CrV3(PO4)6 (R3) by r2SCAN+U -> bulk modulus K 63 GPa
AgPt<sub>6</sub>Rh (P4/mmm, tetragonal) by r²SCAN -> bulk modulus K 237 GPa